Computed values

compound  case  method  remark  newly formed Ru-O bond length in the product [angstrom]
GaN(0001) with 0.75 ML OH + 0.25 ML H2O on the surface Ga atoms  reaction O-H* + Ru(EtCp)2 → O-Ru(EtCp)* + EtCpH (Ru(EtCp)2 = bis(ethylcyclopentadienyl)ruthenium), slab cell with a surface area of 1.05 nm²  r2SCAN+rVV10  the polar slab has an unscreened field; the slab has a lower form  2.21